Calculated properties

Q: What does r2SCAN with HSE06 band edges give for BeTe(001) covered by ZrNi₂Ga (remark: this method failed its lab check)?
A: The electron barrier is 1.91 eV and the hole barrier is 0.50 eV.

Task: estimate the r2SCAN meta-GGA result for S in place of N at the interface of HfN(111) on GaN(0001) (2.85×10¹⁴ per cm²) (remark: the cell has a built-in field; a lone dopant may differ; an idealized interface; this method failed its lab check on Si and Ge).
Answer: electron barrier 0.35 eV and hole barrier 2.00 eV

Task: estimate the r2SCAN+rVV10 with HSE06 band edges result for I4/mmm MoSi2(001) on P63/mmc Mg3BN3(10-10) (remark: this method failed a lab check: a barrier's change between two metals on one substrate).
Answer: electron barrier 0.85 eV and hole barrier 1.72 eV

Task: estimate the r2SCAN with HSE06 band edges result for 6H-SiC(0001̄) covered by Ca₂In (remark: this method failed its lab check).
Answer: electron barrier 2.40 eV and hole barrier 0.51 eV

Q: What does r2SCAN+rVV10 with HSE06 band edges give for Y(0001) deposited on LaAlO₃(101̄0)?
A: The electron barrier is 0.94 eV.

Q: What does r2SCAN with HSE06 band edges give for Rh2Si on diamond(110) (remark: this method failed its lab check)?
A: The electron barrier is 4.16 eV and the hole barrier is 1.14 eV.

Q: What does r2SCAN+rVV10 with HSE06 band edges give for Pm-3m RuAl(100) on Pnma NaMgF3(001) (remark: this method failed a lab check: a barrier's change between two metals on one substrate)?
A: The electron barrier is 3.06 eV and the hole barrier is 6.55 eV.

Task: estimate the r2SCAN+rVV10 with HSE06 band edges result for Fm-3m Co(111) on Pnma SrZnO2(001) (remark: this method failed a lab check: a barrier's change between two metals on one substrate).
Answer: electron barrier 0.80 eV and hole barrier 3.06 eV

Task: estimate the r2SCAN+rVV10 with HSE06 band edges result for Ta(110) deposited on rutile-structured TiO₂(101).
Answer: electron barrier 0.42 eV

Q: What does r2SCAN+rVV10 with HSE06 band edges give for Au(111) on LiYF4(112) (scheelite structure)?
A: The electron barrier is 5.00 eV.

Q: What does r2SCAN+rVV10 with HSE06 band edges give for Sn(110)/cubic HfO₂(111) (remark: this method failed a lab check: a barrier's change between two metals on one substrate)?
A: The electron barrier is 1.82 eV and the hole barrier is 3.62 eV.

Task: estimate the r2SCAN+rVV10 with HSE06 band edges result for Pm-3m NbRh3(111) on R-3m Tl2O(0001) (remark: this method failed a lab check: a barrier's change between two metals on one substrate).
Answer: electron barrier -0.25 eV and hole barrier 1.21 eV

Task: estimate the r2SCAN with HSE06 band edges result for AlN(0001) covered by NbCr₂ (remark: this method failed its lab check).
Answer: electron barrier 2.92 eV and hole barrier 2.68 eV

Task: estimate the r2SCAN+rVV10 with HSE06 band edges result for P63/mmc V2AlC(0001) on Pnma Sb2S3(101) (remark: this method failed a lab check: a barrier's change between two metals on one substrate).
Answer: electron barrier 1.05 eV and hole barrier 0.74 eV

Q: What does r2SCAN+rVV10 with HSE06 band edges give for P-3m1 Sb2Te(0001) on P-1 CaGe2O5(10-1) (remark: this method failed a lab check: a barrier's change between two metals on one substrate)?
A: The electron barrier is 0.77 eV and the hole barrier is 3.90 eV.

Q: What does r2SCAN with hybrid band edges give for the a-Ga₂Si₂O₇/1L-WSe₂ interface (remark: a learned potential made the glass; this method failed its lab check)?
A: The electron barrier is 0.275 eV and the hole barrier is 4.80 eV.